With PBE0-D3(BJ)//ωB97X-D3(BJ), we obtain for the gas-phase DEA reaction WClBr + e⁻ → WBr + Cl⁻ (remark: not checked against measurements; a ground state's spin is unsure) a thermochemical threshold energy at 0 K of 0.97 eV.
Calculations on the gas-phase EI fragmentation pathway In(CF3)2 + e⁻ → [In(CF3)]⁺ + CF3 + 2e⁻ with PBE0-D3(BJ)//ωB97X-D3(BJ) (remark: not checked against measurements) yield a thermochemical threshold energy at 0 K of 8.74 eV.
With ωB97M-V//ωB97X-D3(BJ), we obtain for the gas-phase dissociative ionization e⁻ + GaCpMe → GaCp⁺ + CH3 + 2 e⁻ (remark: not checked against measurements) a thermochemical threshold energy at 0 K of 8.39 eV.
Calculations on dissociative ionization of gaseous InCl2Br into InClBr + Cl⁺ + 2 e⁻ by electron impact with PBE0-D3(BJ)//ωB97X-D3(BJ) (remark: not checked against measurements) yield a thermochemical threshold energy at 0 K of 16.55 eV.
Calculations on dissociative ionization of gaseous BH(PH3) by electron impact to give BH + PH3⁺ + 2 e⁻ with CCSD(T)//ωB97X-D3(BJ) (remark: not checked against measurements) yield a thermochemical threshold energy at 0 K of 10.48 eV.
With CCSD(T)//ωB97X-D3(BJ), we obtain for the gas-phase ion-pair formation e⁻ + RuBr(CO)2 → Ru(CO)2⁺ + Br⁻ + e⁻ (remark: not checked against measurements) a thermochemical threshold energy at 0 K of 7.68 eV.
Calculations on the gas-phase dissociative electron attachment e⁻ + C6H6 → Ph⁻ + H (parent molecule: benzene) with CCSD(T)//ωB97X-D3(BJ) (remark: not checked against measurements) yield a thermochemical threshold energy at 0 K of 3.68 eV.
Calculations on the gas-phase dissociative electron attachment e⁻ + AlMe2(Me-amd) → AlMe(Me-amd)⁻ + CH3 (Me-amd: N,N'-dimethylacetamidinato) with B2GP-PLYP-D3(BJ)//ωB97X-D3(BJ) (remark: not checked against measurements) yield a thermochemical threshold energy at 0 K of 3.29 eV.
Calculations on the gas-phase dissociative ionization e⁻ + MgH(NH2) → MgH⁺ + NH2 + 2 e⁻ with ωB97M-V//ωB97X-D3(BJ) (remark: not checked against measurements) yield a thermochemical threshold energy at 0 K of 10.54 eV.
Calculations on the gas-phase ion-pair formation e⁻ + TaF5(NHMe2) → TaF5⁻ + HNMe2⁺ + e⁻ with ωB97M-V//ωB97X-D3(BJ) (remark: not checked against measurements) yield a thermochemical threshold energy at 0 K of 8.54 eV.
Calculations on the fragmentation of gaseous Ir(SiH3) into Ir⁻ and SiH3 upon electron attachment with ωB97M-V//ωB97X-D3(BJ) (remark: not checked against measurements) yield a thermochemical threshold energy at 0 K of 1.64 eV.
With PBE0-D3(BJ)//ωB97X-D3(BJ), we obtain for dissociative ionization of gaseous GaCl2(OH) by electron impact to give GaCl2 + OH⁺ + 2 e⁻ (remark: not checked against measurements) a thermochemical threshold energy at 0 K of 17.01 eV.
Calculations on the gas-phase dissociative ionization e⁻ + WO2H(OiPr) → WO2H⁺ + OiPr + 2 e⁻ with ωB97M-V//ωB97X-D3(BJ) (remark: not checked against measurements) yield a thermochemical threshold energy at 0 K of 14.20 eV.
With CCSD(T)//ωB97X-D3(BJ), we obtain for dissociative electron attachment to gas-phase C2F6 yielding C2F5⁻ + F (parent molecule: hexafluoroethane) (remark: not checked against measurements) a thermochemical threshold energy at 0 K of 3.46 eV.
With PBE0-D3(BJ)//ωB97X-D3(BJ), we obtain for the reaction Zn(SiCl3)Cl(g) + e⁻ → ZnCl⁻(g) + SiCl3⁺(g) + e⁻ (remark: not checked against measurements) a thermochemical threshold energy at 0 K of 8.84 eV.
Calculations on the gas-phase dissociative ionization e⁻ + InH2(OEt) → InH(OEt) + H⁺ + 2 e⁻ with CCSD(T)//ωB97X-D3(BJ) (remark: not checked against measurements) yield a thermochemical threshold energy at 0 K of 16.56 eV.
With CCSD(T)//ωB97X-D3(BJ), we obtain for the gas-phase ion-pair formation e⁻ + norbornadiene → C7H7⁺ (SMILES C1=CC2C=C[C]1C2) + H⁻ + e⁻ (parent molecule: bicyclo[2.2.1]hepta-2,5-diene) (remark: not checked against measurements) a thermochemical threshold energy at 0 K of 11.26 eV.
With ωB97M-V//ωB97X-D3(BJ), we obtain for the gas-phase dissociative electron attachment e⁻ + MoO(NMe2) → MoO + NMe2⁻ (remark: not checked against measurements) a thermochemical threshold energy at 0 K of 3.10 eV.
Calculations on the reaction MoBr(CO)2(g) + e⁻ → MoBr(CO)⁻(g) + CO⁺(g) + e⁻ with B2GP-PLYP-D3(BJ)//ωB97X-D3(BJ) (remark: not checked against measurements; a ground state's spin is unsure) yield a thermochemical threshold energy at 0 K of 14.09 eV.
With CCSD(T)//ωB97X-D3(BJ), we obtain for the gas-phase dissociative ionization e⁻ + HfCl(OEt) → Hf(OEt) + Cl⁺ + 2 e⁻ (remark: not checked against measurements; the spin-orbit correction may lower a closed shell slightly too much) a thermochemical threshold energy at 0 K of 18.14 eV.
Calculations on the gas-phase dissociative ionization e⁻ + NEt3 → CH3CHN(CH2CH3)2 + H⁺ + 2 e⁻ (parent molecule: triethylamine) with CCSD(T)//ωB97X-D3(BJ) yield a thermochemical threshold energy at 0 K of 17.43 eV.
With B2GP-PLYP-D3(BJ)//ωB97X-D3(BJ), we obtain for the gas-phase dissociative ionization e⁻ + GeMe3(CH2tBu) → GeMe3⁺ + CH2tBu + 2 e⁻ (remark: not checked against measurements) a thermochemical threshold energy at 0 K of 9.55 eV.
Calculations on the gas-phase ion-pair formation e⁻ + InCl2(AsH3) → InCl(AsH3)⁺ + Cl⁻ + e⁻ with CCSD(T)//ωB97X-D3(BJ) (remark: not checked against measurements) yield a thermochemical threshold energy at 0 K of 6.88 eV.
With r²SCAN-D4//ωB97X-D3(BJ), we obtain for the reaction Ga(OAc)3(g) + e⁻ → Ga(OAc)2⁺(g) + OAc⁻(g) + e⁻ (remark: not checked against measurements) a thermochemical threshold energy at 0 K of 7.90 eV.
With ωB97M-V//ωB97X-D3(BJ), we obtain for the gas-phase dissociative electron attachment e⁻ + CuF(OH) → Cu(OH)⁻ + F (remark: not checked against measurements; the double hybrid and the other functionals disagree) a thermochemical threshold energy at 0 K of 2.97 eV.
Calculations on the gas-phase dissociative ionization e⁻ + GaMe(NMe2) → Ga(NMe2) + CH3⁺ + 2 e⁻ with ωB97M-V//ωB97X-D3(BJ) (remark: not checked against measurements) yield a thermochemical threshold energy at 0 K of 10.80 eV.
Calculations on the gas-phase ion-pair formation e⁻ + FeOCl → FeCl⁺ + O⁻ + e⁻ with CCSD(T)//ωB97X-D3(BJ) (remark: not checked against measurements; some of this molecule's thresholds have a large triples correction; a ground state's spin is unsure) yield a thermochemical threshold energy at 0 K of 11.42 eV.
Calculations on the gas-phase DI channel e⁻ + TeOF3 → 2e⁻ + TeF3⁺ + O with PBE0-D3(BJ)//ωB97X-D3(BJ) (remark: not checked against measurements) yield a thermochemical threshold energy at 0 K of 11.45 eV.
Calculations on the gas-phase dissociative ionization e⁻ + B(SiH3)Cl2 → B(SiH3)Cl + Cl⁺ + 2 e⁻ with ωB97M-V//ωB97X-D3(BJ) (remark: not checked against measurements) yield a thermochemical threshold energy at 0 K of 18.11 eV.
With B2GP-PLYP-D3(BJ)//ωB97X-D3(BJ), we obtain for the gas-phase ion-pair formation e⁻ + AlFI2 → AlFI⁺ + I⁻ + e⁻ (remark: not checked against measurements) a thermochemical threshold energy at 0 K of 8.19 eV.
With r²SCAN-D4//ωB97X-D3(BJ), we obtain for the gas-phase dissociative electron attachment e⁻ + HfCl3(acac) → HfCl2(acac) + Cl⁻ (acac: acetylacetonato) (remark: not checked against measurements) a thermochemical threshold energy at 0 K of 0.64 eV.
Calculations on ion-pair production in the gas phase (e + SiH3O → SiH3⁺ + O⁻ + e) (parent molecule: siloxy radical) with PBE0-D3(BJ)//ωB97X-D3(BJ) (remark: not checked against measurements) yield a thermochemical threshold energy at 0 K of 11.33 eV.